First-principles data

tetragonal NaMgBN2 [I-4m2, tetragonal]
functional: EV93
orientationally averaged electronic relative permittivity ε_r,∞: 2.913
directionally averaged long-wavelength refractive index: 1.707
birefringence Δn (n_e − n_o): 0.240

monoclinic NiAs2 (nickel diarsenide) [C2/c, monoclinic]
functional: DFT-LDA
bulk elastic modulus: 98 GPa

tetragonal Cu2Bi2O2SSe [P4mm, tetragonal]
functional: MACE-MPA-0+D3(BJ) (machine-learned potential)
bulk elastic modulus: 92 GPa

Co2CuAl3 [C2/m]
functional: r²SCAN
remark: doubtful
formation enthalpy: -0.4 eV per atom

tetragonal LaPbO2Br [I4mm, tetragonal]
functional: MACE-MPA-0 (machine-learned potential)
C44: 10.85 GPa
Poisson's ratio (Voigt–Reuss–Hill average): 0.261
polycrystalline P-wave velocity: 3.059 km/s
transverse wave speed c_T in a polycrystalline solid: 1.741 km/s
Debye temperature derived from elastic moduli: 203.7 K

NiPd4Al5 [P4/mmm]
functional: GGA-PBEsol
formation enthalpy: -0.8 eV per atom

TiCrN2 [P4/mmm]
functional: HSE
magnetic moment: 0.6 μB/atom

trigonal AuCuCoSn [P3m1, trigonal], under 10 GPa
functional: r²SCAN
volume strain ε_V: -7.062 %